DFT results

| Formula | Space group | Case | Method | Remark | Result |
|---|---|---|---|---|---|
| In4Te2SeS | I-4m2 | (001)-plane biaxial strain: +4.5% | DFT-PBEsol | - | average DOS within approximately ±0.2 eV of the Fermi level 0.407 states/eV per atom; ⟨σ_∥⟩ (tension positive) 3.042 GPa |
| HfSiC2 | R3m | (0001)-plane biaxial strain: -1% | HSE06@PBE | - | computed bandgap energy 2.02 eV |
| Ru2Pd2GeSi3 | Pm | - | DFT-PBEsol | - | D_calc 8.359 g cm⁻³; mean nearest-neighbour (NN) spacing 2.426 Å; a-axis length 5.670 Å; cell length b 3.106 Å; unit-cell parameter c 6.450 Å; conventional unit-cell parameter β 90.50 degrees |
| Si8C7Ge | Pm | - | PET-OMat-S (machine-learned potential) | - | V/N 11.5 A^3/atom |
| BaSrZr2O6 | P4/mmm | at 4.5 GPa | optB88-vdW | doubtful | harmonic average of the effective mass of holes over crystal directions 1.271 m₀ |
| Re2VS4Se2 | - | freestanding sheet, +2% in-plane biaxial strain | PET-OMAD-S (machine-learned potential) | - | strain energy 8.227 meV/atom; mean in-plane stress (σ_xx + σ_yy)/2 (negative in compression) 2.186 N/m |
| LaYNb2O8 | C2 | - | DFT-PBE | - | computed direct gap E_g,dir 3.833 eV |
| Sc2Nb2CN3 | R-3m | - | DFT-PBEsol | - | a-axis length 3.152 Å; unit-cell parameter c 30.84 Å; D_calc 6.190 g cm⁻³; mean nearest-neighbour (NN) spacing 2.201 Å; shortest Nb–neighbor distance in the first coordination shell 2.173 Å; longest Nb bond length in the first coordination shell 2.198 Å |